Simulation summary

Ca2SO in P4/mmm by DFT (PBEsol) -> volume per atom 18.4 Å³/atom
Mn3Sn in P6_3/mmc, NM calculation by DFT (PBEsol) -> volume per atom 12.9 Å³/atom